Calculated properties

We ran DD-PBE0 on HSE06 geometries on a manganese atom occupying a zirconium lattice site in baddeleyite (ZrO$_{2}$) (charge +1, spin 2, about C1 symmetry, nucleus: O with 1 Mn at 1.83 Å and 2 Zr at 2.13 to 2.20 Å, 1.83 Å from the atom with the most spin) and found that its ¹⁷O isotropic hyperfine coupling constant is -3.10 MHz, its ¹⁷O anisotropic hfi parameter (A∥ − a)/2 is -5.46 MHz, its e²qQ/h for ¹⁷O is -3.95 MHz and its net unpaired spin inside the atomic Voronoi polyhedron is 0.119 electrons.
When an osmium atom occupying a hafnium lattice site in baddeleyite-type HfO$_{2}$ (charge -1, spin 1/2, about C1 symmetry, nucleus: O with 1 Os at 2.01 Å and 2 Hf at 2.03 to 2.07 Å, 2.01 Å from the atom with the most spin) is calculated with DD-PBE0 on HSE06 geometries, the ¹⁷O isotropic hyperfine coupling constant is -1.67 MHz, the ¹⁷O anisotropic hfi parameter (A∥ − a)/2 is -5.27 MHz, the e²qQ/h for ¹⁷O is -3.38 MHz and the net unpaired spin inside the atomic Voronoi polyhedron is 0.031 electrons.
We ran PBEsol on HSE06 geometries on a sodium atom occupying an aluminum lattice site in alpha-Al$_{2}$O$_{3}$ [R$\bar{3}$c, No. 167] (charge -1, spin 1/2, about C1 symmetry, nucleus: O with 4 Al at 1.87 to 2.04 Å, 2.18 Å from the atom with the most spin) and found that its ¹⁷O isotropic hyperfine coupling constant is -33.4 MHz, its ¹⁷O anisotropic hfi parameter (A∥ − a)/2 is -40.5 MHz, its e²qQ/h for ¹⁷O is -4.02 MHz and its net unpaired spin inside the atomic Voronoi polyhedron is 0.251 electrons.
We ran hybrid DFT (HSE06) on a defect pair of a hafnium atom occupying a gallium lattice site and the gallium vacancy in beta-Ga$_{2}$O$_{3}$ [C2/m, No. 12] (charge 0, spin 1, on the Ga site with 4 O at a mean 1.84 Å and the Ga site with 4 O at a mean 1.84 Å, about C2h symmetry, nucleus: O with 2 Ga at 1.98 to 1.99 Å, with the most spin, mean of 2 alike) and found that its ¹⁷O isotropic hyperfine coupling constant is -22.9 MHz, its ¹⁷O anisotropic hfi parameter (A∥ − a)/2 is -67.9 MHz, its e²qQ/h for ¹⁷O is -14.8 MHz, its asymmetry of the EFG tensor is 0.29, its net unpaired spin inside the atomic Voronoi polyhedron is 0.939 electrons and its N$_{s}$↑ − N$_{s}$↓ in the atom's PAW sphere is 0.013 electrons.
We ran DD-PBE0 on HSE06 geometries on a lanthanum atom occupying a hafnium lattice site in hafnon (HfSiO$_{4}$) (charge +1, spin 1, about C1 symmetry, nucleus: O with 1 Si at 1.60 Å, 1 Hf at 2.12 Å and 1 La at 2.44 Å, 2.42 Å from the atom with the most spin) (remark: the defect's images may have set the spin's place) and found that its ¹⁷O isotropic hyperfine coupling constant is -2.57 MHz, its ¹⁷O anisotropic hfi parameter (A∥ − a)/2 is -7.37 MHz, its e²qQ/h for ¹⁷O is 3.52 MHz and its net unpaired spin inside the atomic Voronoi polyhedron is 0.080 electrons.